Nb1 Re1 S2 Se2 (P-6m2)
functional: rev-vdW-DF2
calculated E_g: 0.00 eV

BSb (boron antimonide), two-dimensional (2D) nanosheet
functional: r²SCAN
calculated E_g: 0.45 eV

SnO (tin(II) oxide), two-dimensional (2D) nanosheet
functional: HSE06
calculated E_g: 3.32 eV

Rb3NaLi4S4 (P-43m)
functional: HSE06
calculated E_g: 3.21 eV